Q³ α-cristobalite SiO2(101) surface (4.9 SiOH nm⁻²), gain peak (mostly the symmetric C-H stretch of CH3 bonded to C) in the infrared difference spectrum (after less before, reacting groups only, field normal to the surface, 20 cm-1 line width) of the step O-H* + Hf(MeCp)2Me(OMe) → O-Hf(MeCp)Me(OMe)* + MeCpH, in-plane cell area of 1.6 nm² / r²SCAN+rVV10 (remark: not checked against measurements; the product may have lower forms) / gain in integrated IR intensity per cell, taken as that of one line of matching height: 18 km/mol